Computed values

Calculations on ordered PbS0.8Se0.2 (space group No. 166) with r²SCAN+rVV10 (remark: doubtful) yield a hole effective mass (harmonic mean over directions) of 0.135 m₀. With DFT-PBEsol, we obtain for BaZrS3 (barium zirconium trisulfide) (space group No. 167) (remark: without LO-TO splitting) a maximum zone-center phonon frequency (no LO-TO splitting) of 433 cm^-1. Calculations on Hf4 S6 Se4 Sn1 (space group No. 156) with r²SCAN+D3(BJ) yield a hole effective mass (harmonic mean over directions) of 0.344 m₀. Calculations on Ni1 Te4 V2 (space group No. 12) with DFT-r2SCAN yield an electronic DOS in a window of about ±0.2 eV centered on the Fermi energy of 0.746 states/eV per atom. With DFT-PBEsol, we obtain for Hf1 Pt10 Ta1 (space group No. 12) (-3% biaxial strain parallel to (001)) (remark: doubtful) a total energy per atom referenced to zero strain of 30.80 meV per atom. Calculations on delafossite ScCuO2 (space group No. 166) (uniaxial [1-100] strain of -1.6%) with rVV10 yield a total energy per atom referenced to zero strain of 1.997 meV per atom and a uniaxial stress (+ tensile, − compressive) of -2.781 GPa. With r²SCAN+D3(BJ), we obtain for wurtzite-derived Mg2PN3 (uniaxial [001] strain of -0.5%) an ε_s of 9.2. Calculations on As4 La2 Ni1 Pd3 (space group No. 21) with MS-PBEl (remark: doubtful: it includes the strain energy of another functional's geometry) yield a mixing enthalpy with respect to I4/mmm LaNi2As2 and I4/mmm LaPd2As2 of 13.03 meV per atom. Calculations on Nb1 Pt2 (space group No. 71) (-0.8% biaxial strain parallel to (001)) with WC yield an electronic DOS in a window of about ±0.2 eV centered on the Fermi energy of 0.526 states/eV per atom and a ⟨v_F⟩ of 6.292 10⁵ m/s. With DFT-r2SCAN, we obtain for Al1 As1 B3 Sb3 (space group No. 160) an electronic DOS in a window of about ±0.2 eV centered on the Fermi energy of 0.146 states/eV per atom. Calculations on Nb1 Rb1 Se4 Tl2 (space group No. 121) (under 1 GPa) with MACE-MPA-0 (machine-learned potential) yield a wavenumber of the lowest-lying optical phonon at the Brillouin zone centre (negative if imaginary) of 24.63 cm^-1. Calculations on Ga1 Ru1 Sr2 (space group No. 160) (under 3 GPa) with HSEsol yield a mean atomic volume of 29.1 Å³/atom. Calculations on Hf6CNO (space group P312) (-3% uniaxial strain along [1-100]) with vdW-DF-cx yield an electronic DOS in a window of about ±0.2 eV centered on the Fermi energy of 0.683 states/eV per atom. With vdW-DF2, we obtain for Bi1 Ca2 La1 O6 (space group No. 12) a mean atomic volume of 16.8 Å³/atom. Calculations on B3 In1 N4 (space group No. 215) (under 12 GPa) with HSE06+BSE yield an E_B of the lowest-lying direct exciton of 0.285 eV and a n_BSE(589 nm) of 2.365. With DFT-HSE06, we obtain for HgZnC4N4S4 (space group I-4) a computed minimum direct energy gap of 3.943 eV.